DFT results

- W₂Cr [Cmcm, #63]: MACE-MPA-0 (machine-learned potential) K0 332 GPa
- RuCoNi₂(10-10) surface [R-3m, #166], 4.4 Å slab: optPBE-vdW density of states within about 0.2 eV of the Fermi energy 1.822 states/eV per atom, spin polarization near EF -30.23 %, maximum local spin moment 1.814 μB
- rocksalt TaC [Fm-3m, #225], S_{C} center, 1 out of 27: HSE density of states within about 0.4 eV of the Fermi energy 0.273 states/eV per atom
- Y3ZnAl2 [P-3m1]: LDA (remark: doubtful: it includes the strain energy of another functional's geometry) ΔHf -0.4 eV per atom
- V₂CrMn [P4/mmm, #123], Mo_{Mn} center, 1 out of 8: v2-sregTM density of states within about 0.4 eV of the Fermi energy 0.688 states/eV per atom
- PtVMoSe₆ [Cm, #8], two-dimensional crystal, 1 ML: rVV10 workfunction 5.5 eV
- TaNbWMo(110) surface [P4mm, #99], 11.3 Å slab: TM workfunction 4.7 eV
- Hf₂CrN₃(001) surface [Immm, #71], 4.6 Å slab: HSEsol calculated band-gap energy 0.0 eV